First-principles data

Compound	Symmetry	Case	Method	Remark	Result
rhombohedral Sb2Te3	R-3m	interstitial O	r²SCAN+rVV10 with HSE06 band edges	a lower state may be missing; a further charge may be stable; this method missed its lab check	highest stable defect charge state 0.00 e; lower limit of the stable charge states -2 e
LaF3(0001)	-	ligand transfer F* + Hhfac → hfac* + HF, which hands hfac to a top La atom (originally bonded to 9 F), 1.33 nm² cell	rev-vdW-DF2//r²SCAN+rVV10	not checked against measurements; includes a rearrangement after desorption	energy to desorb the gaseous product -0.06 eV
P21/c-Hf0.75Zr0.25O2	-	stress-free, one quasi-random Hf24Zr8O64 cell	PBEsol	-	tr(ε^S)/3 (static, relative) 18.8; lowest principal clamped static permittivity ε^S 15.4; ε_2^S (static, ε_1^S ≤ ε_2^S ≤ ε_3^S, principal values) 19.4; maximum principal static dielectric constant, strain-clamped 21.6
aluminium diboride	P6/mmm	-	RPBE	not checked against measurements	electron-phonon coupling strength λ 0.451; λ_tr along the a axis 0.389; λ_tr along the c axis 0.512; logarithmic mean phonon energy, ω_log 45.4 meV
bare rutile SnO2(110)	-	ligand transfer O* + SO2Cl2 → O-SO2Cl* + Cl*, which hands Cl to a top Sn atom (originally bonded to 5 O), 1.29 nm² cell	rev-vdW-DF2//r²SCAN+rVV10	not checked against measurements; a higher saddle may lie on the way; sensitive to the slab's thickness; the barrier may be largely the molecule's release from another site	energy barrier from the adsorbed state 0.98 eV; energy of the TS referenced to the separated reactants 0.09 eV; E_a,rev 2.08 eV; overall activation energy, taken as the largest climb from any state to a later one 0.98 eV
3-layer stack of InSe in AbbA BccB AbbA stacking	-	sites lettered from the bottom, anions in capitals, in an applied vertical field D/ε0, positive upward, atoms held fixed, steps are vacuum above minus below, without the applied field's own drop	r²SCAN+rVV10	not checked against measurements	step in electrostatic potential at an applied E-field of -2 V nm⁻¹ -4323.9 mV; step in electrostatic potential at an applied E-field of -1 V nm⁻¹ -2161.6 mV; step in electrostatic potential at an applied E-field of -0.4 V nm⁻¹ -864.8 mV; step in electrostatic potential at an applied E-field of 0 V nm⁻¹ 0.0 mV; step in electrostatic potential at an applied E-field of 0.4 V nm⁻¹ 864.8 mV; step in electrostatic potential at an applied E-field of 1 V nm⁻¹ 2161.6 mV
Cu2O(100) model of Cu native oxide with 5.6 bridging OH nm⁻² compared with amorphous SiO2 with 4.1 OH nm⁻²	-	initial uptake of pentakis(dimethylamido)tantalum with no inhibitor, precursor at 10 Pa	transition-state theory on r²SCAN+rVV10 (no better than guessing on published processes)	this method missed its lab check on sticking probabilities; first steps on ideal surfaces, not a film's selectivity; one patch of a glass that a learned potential made; the slab has a lower form; this approach missed its lab check on selectivity	log10 of the uptake rate on oxidised Cu over that on SiO2 at 150 °C 0.0; log10 of the uptake rate on oxidised Cu over that on SiO2 at 250 °C 0.0; log10 of the uptake rate on oxidised Cu over that on SiO2 at 350 °C -0.3
CH3C(C)CCH3 on Ru(0001)	-	-	RPBE//rev-vdW-DF2	the same calculation in rev-vdW-DF2 missed its lab check	ΔE_f [CH4(g)/H2(g) reference] 5.27 eV
an isolated pair of neutral Ar and Rh atoms	-	lowest electronic state found, relative to the separate atoms	scalar-relativistic MP2	not checked against measurements	interaction energy at a separation of 0.3 Å 5727.9 eV; interaction energy at a separation of 0.35 Å 3956.9 eV; interaction energy at a separation of 0.4 Å 2747.7 eV; interaction energy at a separation of 0.45 Å 1971.1 eV; interaction energy at a separation of 0.5 Å 1453.9 eV; interaction energy at a separation of 0.6 Å 840.7 eV
PO* → O* + P* on the Si-terminated IrSi(011) surface (b < a < c setting)	-	-	harmonic transition-state theory on optB88-vdW//rev-vdW-DF2	the same calculation in rev-vdW-DF2 missed its lab check on barriers	lg(k_fwd/s⁻¹) at 200 °C -1.1; lg(k_fwd/s⁻¹) at 300 °C 1.5; lg(k_fwd/s⁻¹) at 400 °C 3.4; log10 k_b (s⁻¹ per site, unit coverages) at 300 °C 13.1
fluorinated m-HfO2(-111) with 18.3 F/nm²	-	ligand transfer F* + BCl3 → Cl* + BFCl2, which hands Cl to a top Hf atom (originally bonded to 5 F and 3 O), 1.31 nm² cell	HSE06-D3(BJ)//r²SCAN+rVV10	r2SCAN+rVV10 missed its lab check on barriers; a lower path may exist; a surface atom is also pulled from its site; the product has a lower form; the starting site has a lower form; the surface is metastable, as it has a lower form	effective activation energy E_a,eff (largest uphill climb from any state to a later one, desorption included) 0.84 eV
the gas-phase reaction Zr(NMe2)3(NEt2) → ZrH(NMe2)3 + EtN=CHMe	-	-	PBE0-D3(BJ)	not checked against measurements; the saddle lies below the separated products	enthalpy of activation, ΔH‡, at T = 298 K for one step 158.1 kJ mol⁻¹; activation entropy ΔS‡ at T = 298 K and p = 1 bar for a single step -16 J/(mol K)